Computed values

GGA-PBEsol gives As3PNb4O16 in P1 (remark: doubtful) a mean electron effective mass of 3.28 m_e.
GGA-PBE predicts that the neutral point defect Vac<sub>B</sub> in w-BN in #186 (biaxially strained by +1.5% in the (0001) plane, supercell of 36 atoms, boron-rich) (remark: doubtful: it includes the strain energy of another functional's geometry) has a formation energy of 7.66 eV.